optB88-vdW//PBE0-D3(BJ) predicts that the gas-phase reaction SiH3N(C(CH3)(NCH(CH3)2))(CH(CH3)2) → SiHN(C(CH3)(NCH(CH3)2))(CH(CH3)2) + H2 (remark: the same calculation in ωB97M-V missed its lab check on main-group barriers) has a one-step enthalpy of activation, 298 K of 205.2 kJ mol⁻¹.